When the −1.5% strained Pt/Ir/Ru(0001) surface at a temperature of 75 °C and a pressure of 100 Pa is calculated with VASP (RPBE), the energy change of the most favourable swap with the second atomic layer is 0.56 eV, the O + H barrier height is 0.98 eV, the barrier for the reaction of OH with atomic hydrogen is 0.48 eV and the log₁₀ of the cleaning time t_clean in s is 2.42.
We ran PBEsol on the TiC/AlN/GaN heterostructure with a 14-monolayer AlN barrier under +0% strain (remark: planes in order from the GaN) and found that its sheet density is 19.9 10¹²/cm², its avg. barrier height is 1.96 eV, its buckling of the flattest nitride plane is 0.56 Å, its two-dimensional electron gas (2DEG) depth is 11.8 Å and its energy splitting between quantized subbands is 0.322 eV.
When Ba2ScAuSi2 (P-4m2, #115) is calculated with r²SCAN+rVV10, the crystallographic density Dx is 5.91 g/cm3, the formation energy ΔEcp relative to the most competing phases is 88 meV per atom, the cohesive energy is 4.33 eV/atom and the electronic density of states at the Fermi level N(EF) is 0.12 per eV per atom.
We ran HSE06, with the vacuum from r²SCAN+rVV10 on the (001) surface of Tl2Cu2ThSe4 (C2/m) and found that its HSE06 depth of the valence band maximum below the vacuum level is 4.29 eV and its hybrid-functional (HSE06) electron affinity at the most stable facet is 2.54 eV.